Simulation summary

At the r2SCAN level, an O atom (bonded to 2 In and 1 Ga; 2.37 Å from the defect) at an O vacancy holding two H (charge +2; as one H on metal and a hydroxyl; the missing O was bonded to 2 In and 1 Ga; nearest metals Ga at 1.9 Å, In at 2.3 Å, In at 2.4 Å, In at 3.4 Å and Ga at 3.5 Å) in amorphous In-Ga oxide (In:Ga = 1:2) (remark: such values missed their lab check; a learned potential made the glass; includes a lasting rearrangement of the glass) shows a ¹⁷O C_Q of 5.02 MHz and an asymmetry parameter η of the electric field gradient tensor of 0.29.
At the LAK on r2SCAN geometries level, an O atom (bonded to 1 In and 3 Zn at 1.94 to 2.10 Å) (the higher in coupling of 2 such) in a-InZnO (In:Zn = 1:2) (defect-free, quenched sample 4) (remark: such values missed their lab check; a learned potential made the glass) shows a ¹⁷O C_Q of -1.36 MHz.
According to HSE06 on r2SCAN geometries, an O atom (bonded to 1 In, 1 Ga and 2 Zn; 3.50 Å from the defect) at an O vacancy with one H 4.0 Å away (charge -1; as H on metal; the missing O was bonded to 1 In, 1 Ga and 1 Zn; the metals nearest to the vacant site are Ga at 1.4 Å, In at 1.7 Å, Zn at 2.2 Å, Zn at 3.3 Å and In at 3.5 Å) in a-InGaZnO4 (remark: such values missed their lab check; a learned potential made the glass; metals trap two of the electrons, and in HSE06 such forms are almost never as stable as charge +1) has a ¹⁷O C_Q of 2.40 MHz.
According to r2SCAN, an O atom (neighbours Ga at 1.86 Å (which has 4 O), Ga at 1.89 Å (4 O), In at 2.17 Å (7 O); 3.36 Å from the defect) at an O vacancy (charge +2; the missing O was bonded to 1 Ga and 2 Zn; nearest metals Zn at 2.3 Å, Zn at 2.4 Å, Zn at 2.9 Å, Ga at 3.0 Å and Ga at 3.1 Å) in In-Ga-Zn oxide (amorphous, 1:3:6 metal atomic ratio) (remark: such values missed their lab check; a learned potential made the glass; includes a lasting rearrangement of the glass) has a ¹⁷O C_Q of 4.54 MHz and an asymmetry parameter η of the electric field gradient tensor of 0.60.
According to HSE06 on r2SCAN geometries, an O atom (bonded to 1 In, 1 Ga and 1 Zn; 2.70 Å from the defect) at an O vacancy holding one H (charge +1; as H on metal; the missing O was bonded to 1 In, 2 Ga and 1 Zn; nearest metals Ga at 1.8 Å, In at 2.0 Å, Ga at 2.6 Å, Zn at 3.1 Å and Ga at 3.2 Å) in In-Ga-Zn oxide (amorphous, 3:2:1 metal atomic ratio) (remark: such values missed their lab check; a learned potential made the glass) has a ¹⁷O C_Q of 5.88 MHz.
At the HSE06 on r2SCAN geometries level, an O atom (bonded to 2 In, 1 Ga and 1 Zn; to 1 In, 1 Ga and 1 Zn without the defect; 2.97 Å from the defect) at an O vacancy holding one H (charge -1; as H on metal; the missing O was bonded to 1 In, 1 Ga and 1 Zn; nearest metals Ga at 1.8 Å, Zn at 2.5 Å, In at 2.6 Å, Zn at 3.0 Å and In at 3.5 Å) in In-Ga-Zn oxide (amorphous, 4:2:3 metal atomic ratio) (remark: such values missed their lab check; a learned potential made the glass; it may ionize in a larger cell; metals trap two of the electrons, and in HSE06 such forms are almost never as stable as charge +1) shows a ¹⁷O C_Q of 2.67 MHz.
According to r2SCAN, an O atom (bonded to 3 Zn; 3.21 Å from the defect) at interstitial H (charge -1; as H on metal; nearest metals Zn at 1.6 Å, Ga at 2.9 Å, Zn at 3.0 Å, Zn at 3.2 Å and Ga at 3.4 Å) in amorphous Ga-Zn oxide (Ga:Zn = 1:2) (remark: such values missed their lab check; a learned potential made the glass; usually not the lowest form at this charge) has a ¹⁷O C_Q of 4.81 MHz and an asymmetry parameter η of the electric field gradient tensor of 0.19.
At the r2SCAN level, an O atom (bonded to 1 Ga and 2 Zn; to 2 Ga and 2 Zn without the defect; 2.26 Å from the defect) at an O vacancy holding one H (charge +1; as H on metal; the missing O was bonded to 1 Ga and 3 Zn; nearest metals Zn at 1.9 Å, Ga at 2.0 Å, Zn at 2.0 Å, Zn at 2.4 Å and Zn at 3.1 Å) in a-GaZnO (Ga:Zn = 1:5) (remark: such values missed their lab check; a learned potential made the glass) shows a ¹⁷O C_Q of 3.81 MHz and an asymmetry parameter η of the electric field gradient tensor of 0.51.
According to HSE06 on r2SCAN geometries, an O atom (neighbours In at 2.12 Å (which has 6 O), In at 2.19 Å (5 O), In at 2.23 Å (6 O), In at 2.23 Å (5 O); 2.9 Å from the defect) at an O vacancy holding one H (charge +1; as H on metal; the missing O was bonded to 3 In; nearest metals In at 2.0 Å, In at 2.0 Å, In at 2.2 Å, Zn at 3.3 Å and In at 3.6 Å) in amorphous In-Zn oxide (In:Zn = 5:1) (remark: such values missed their lab check; a learned potential made the glass) has a ¹⁷O C_Q of -2.64 MHz and an asymmetry parameter η of the electric field gradient tensor of 0.52.
According to LAK on r2SCAN geometries, an O atom (bonded to 3 In and 1 Zn; 3.33 Å from the defect) at interstitial H (charge -1; as H on metal; nearest metals In at 1.8 Å, In at 1.9 Å, In at 2.8 Å, Ga at 3.1 Å and In at 3.5 Å) in In-Ga-Zn oxide (amorphous, 5:1:6 metal atomic ratio) (remark: such values missed their lab check; a learned potential made the glass; usually not the lowest form at this charge; includes a lasting rearrangement of the glass; the sign means little, as η is near 1) has a ¹⁷O C_Q of 3.07 MHz.
According to LAK on r2SCAN geometries, an O atom (bonded to 1 Ga and 3 Zn at 1.84 to 2.48 Å) in In-Ga-Zn oxide (amorphous, 1:1:4 metal atomic ratio) (defect-free, quenched sample 6) (remark: such values missed their lab check; a learned potential made the glass; the sign means little, as η is near 1) has a ¹⁷O C_Q of 3.12 MHz.
According to r2SCAN, an O atom (bonded to 2 In and 1 Ga; 3.27 Å from the defect) (the lower in coupling of 2 such) at an O vacancy holding one H (charge -1; as H on metal; the missing O was bonded to 1 In and 2 Ga; nearest metals In at 1.7 Å, Ga at 1.9 Å, Ga at 2.4 Å, In at 3.2 Å and Ga at 3.4 Å) in a-InGaO (In:Ga = 2:1) (remark: such values missed their lab check; a learned potential made the glass; it may ionize in a larger cell; metals trap two of the electrons, and in HSE06 such forms are almost never as stable as charge +1) has a ¹⁷O C_Q of 4.64 MHz and an asymmetry parameter η of the electric field gradient tensor of 0.50.
According to LAK on r2SCAN geometries, an O atom (bonded to 2 In and 1 Ga at 1.83 to 2.14 Å) in a-InGaO (In:Ga = 1:1) (defect-free, quenched sample 6) (remark: such values missed their lab check; a learned potential made the glass) has a ¹⁷O C_Q of 3.81 MHz.
At the HSE06 on r2SCAN geometries level, an O atom (bonded to 1 In, 1 Ga and 1 Zn; 3.27 Å from the defect) at an O vacancy (charge +2; the missing O was bonded to 1 In and 2 Ga; nearest metals Ga at 2.1 Å, Ga at 2.3 Å, In at 3.2 Å, In at 3.4 Å and Ga at 3.5 Å) in amorphous In-Ga-Zn oxide (In:Ga:Zn = 1:2:1) (remark: such values missed their lab check; a learned potential made the glass; the structure isn't a minimum in HSE06; includes a lasting rearrangement of the glass) shows a ¹⁷O C_Q of 4.44 MHz.
According to LAK on r2SCAN geometries, an O atom (neighbours In at 2.01 Å (which has 5 O), In at 2.08 Å (5 O), In at 2.09 Å (5 O); 2.44 Å from the defect) at an O vacancy (charge +2; the missing O was bonded to 3 In; nearest metals In at 2.1 Å, In at 2.2 Å, In at 2.4 Å, In at 2.8 Å and In at 3.3 Å) in amorphous In2O3 (remark: such values missed their lab check; a learned potential made the glass) has a ¹⁷O C_Q of 6.02 MHz and an asymmetry parameter η of the electric field gradient tensor of 0.35.
At the LAK on r2SCAN geometries level, an O atom (bonded to 1 In and 2 Ga; 3.82 Å from the defect) at interstitial H (charge +1; as a hydroxyl; nearest metals Ga at 2.5 Å, Ga at 2.5 Å, Zn at 2.6 Å, In at 2.7 Å and In at 2.7 Å) in amorphous In-Ga-Zn oxide (In:Ga:Zn = 2:1:2) (remark: such values missed their lab check; a learned potential made the glass; includes a lasting rearrangement of the glass) shows a ¹⁷O C_Q of 4.88 MHz.
At the HSE06 on r2SCAN geometries level, an O atom (bonded to 1 In and 2 Ga; 2.61 Å from the defect) at an O vacancy (charge 0; the missing O was bonded to 1 In and 2 Ga; nearest metals In at 1.6 Å, Ga at 1.7 Å, Ga at 2.2 Å, Zn at 3.4 Å and Zn at 3.5 Å) in In-Ga-Zn oxide (amorphous, 2:1:1 metal atomic ratio) (remark: such values missed their lab check; a learned potential made the glass) shows a ¹⁷O C_Q of 5.18 MHz.
At the r2SCAN level, an O atom (bonded to 2 Ga and 1 Zn; 2.84 Å from the defect) at an O vacancy holding one H (charge +1; as H on metal; the missing O was bonded to 2 Ga and 1 Zn; nearest metals Ga at 1.6 Å, Ga at 2.0 Å, Zn at 2.5 Å, Zn at 3.1 Å and Zn at 3.3 Å) in a-GaZnO (Ga:Zn = 1:1) (remark: such values missed their lab check; a learned potential made the glass) shows a ¹⁷O C_Q of 4.16 MHz and an asymmetry parameter η of the electric field gradient tensor of 0.80.
According to LAK on r2SCAN geometries, an O atom (bonded to 2 In and 1 Zn; to 2 In and 2 Zn without the defect; 3.45 Å from the defect) at two interstitial H from a split H2 (charge 0; as one H on metal and a hydroxyl; the metals nearest to either H are Zn at 1.7 Å, In at 2.1 Å, In at 2.6 Å, In at 2.8 Å and In at 2.9 Å) in amorphous In-Zn oxide (In:Zn = 2:1) (remark: such values missed their lab check; a learned potential made the glass) has a ¹⁷O C_Q of 3.64 MHz.
At the HSE06 on r2SCAN geometries level, an O atom (bonded to 4 Zn; 3.10 Å from the defect) at interstitial H (charge +1; as a hydroxyl; nearest metals Zn at 2.3 Å, Zn at 2.4 Å, Zn at 2.5 Å, Zn at 2.5 Å and Zn at 2.8 Å) in a-InZnO (In:Zn = 1:5) (remark: such values missed their lab check; a learned potential made the glass; the sign means little, as η is near 1) shows a ¹⁷O C_Q of -1.90 MHz.
At the LAK on r2SCAN geometries level, an O atom (bonded to 3 Ga at 1.91 to 2.03 Å) in a-Ga2O3 (defect-free, quenched sample 7) (remark: such values missed their lab check; a learned potential made the glass) shows a ¹⁷O C_Q of 3.06 MHz.
According to HSE06 on r2SCAN geometries, an O atom (bonded to 1 In, 1 Ga and 2 Zn; 3.31 Å from the defect) at interstitial H (charge -1; as a hydroxyl; nearest metals Zn at 2.7 Å, In at 2.7 Å, In at 3.1 Å, Zn at 3.2 Å and Ga at 3.3 Å) in In-Ga-Zn oxide (amorphous, 1:4:1 metal atomic ratio) (remark: such values missed their lab check; a learned potential made the glass; metals trap two of the electrons, and in HSE06 such forms are almost never as stable as charge +1) has a ¹⁷O C_Q of 2.46 MHz.
According to LAK on r2SCAN geometries, an O atom (bonded to 3 Ga at 1.87 to 1.95 Å) (the lower in coupling of 2 such) in a-GaZnO (Ga:Zn = 5:1) (defect-free, quenched sample 3) (remark: such values missed their lab check; a learned potential made the glass; the sign means little, as η is near 1) has a ¹⁷O C_Q of 4.44 MHz.
At the HSE06 on r2SCAN geometries level, an O atom (bonded to 1 In, 1 Ga and 2 Zn; 2.63 Å from the defect) at an O vacancy holding one H (charge -1; as H on metal; the missing O was bonded to 1 Ga and 2 Zn; nearest metals Zn at 1.6 Å, Ga at 1.7 Å, Zn at 2.1 Å, Zn at 3.2 Å and Ga at 3.3 Å) in In-Ga-Zn oxide (amorphous, 1:1:2 metal atomic ratio) (remark: such values missed their lab check; a learned potential made the glass; it may ionize in a larger cell; metals trap two of the electrons, and in HSE06 such forms are almost never as stable as charge +1) shows a ¹⁷O C_Q of -2.68 MHz.
According to r2SCAN, an O atom (bonded to 3 In and 1 Ga; 2.49 Å from the defect) at an O vacancy with one H 2.9 Å away (charge -1; as H on metal; the missing O was bonded to 3 In and 1 Zn; the metals nearest to the vacant site are In at 1.9 Å, In at 2.1 Å, Zn at 2.2 Å, In at 2.2 Å and In at 3.6 Å) in In-Ga-Zn oxide (amorphous, 4:1:1 metal atomic ratio) (remark: such values missed their lab check; a learned potential made the glass; it may ionize in a larger cell; metals trap two of the electrons, and in HSE06 such forms are almost never as stable as charge +1) has a ¹⁷O C_Q of 2.29 MHz and an asymmetry parameter η of the electric field gradient tensor of 0.75.
According to HSE06 on r2SCAN geometries, an O atom (bonded to 1 In and 2 Ga; 2.78 Å from the defect) at an O vacancy (charge +2; the missing O was bonded to 3 Ga; nearest metals Ga at 1.7 Å, Ga at 2.1 Å, Ga at 2.2 Å, Ga at 2.5 Å and Ga at 3.3 Å) in a-InGaO (In:Ga = 1:5) (remark: such values missed their lab check; a learned potential made the glass) has a ¹⁷O C_Q of 5.48 MHz.
At the HSE06 on r2SCAN geometries level, an O atom (bonded to 2 Ga; 2.88 Å from the defect) at an O vacancy holding one H (charge +1; as H on metal; the missing O was bonded to 2 In, 1 Ga and 1 Zn; nearest metals Ga at 2.1 Å, In at 2.2 Å, Zn at 2.3 Å, In at 2.9 Å and Ga at 3.5 Å) in In-Ga-Zn oxide (amorphous, 2:3:1 metal atomic ratio) (remark: such values missed their lab check; a learned potential made the glass) shows a ¹⁷O C_Q of -5.13 MHz.
According to r2SCAN, an O atom (bonded to 2 Ga and 2 Zn; 2.73 Å from the defect) at an O vacancy holding one H (charge +1; as H on metal; the missing O was bonded to 2 Ga and 1 Zn; nearest metals Ga at 1.6 Å, Zn at 1.9 Å, Ga at 2.1 Å, Zn at 3.4 Å and Zn at 3.7 Å) in amorphous Ga-Zn oxide (Ga:Zn = 2:1) (remark: such values missed their lab check; a learned potential made the glass) has a ¹⁷O C_Q of 5.56 MHz and an asymmetry parameter η of the electric field gradient tensor of 0.53.
At the r2SCAN level, an O atom (bonded to 2 In, 1 Ga and 1 Zn; to 1 In, 1 Ga and 1 Zn without the defect; 2.76 Å from the defect) at an O vacancy (charge +2; the missing O was bonded to 3 In and 1 Zn; nearest metals In at 2.3 Å, In at 2.3 Å, In at 2.4 Å, Zn at 2.8 Å and Zn at 3.3 Å) in In-Ga-Zn oxide (amorphous, 2:1:3 metal atomic ratio) (remark: such values missed their lab check; a learned potential made the glass) shows a ¹⁷O C_Q of 3.90 MHz and an asymmetry parameter η of the electric field gradient tensor of 0.53.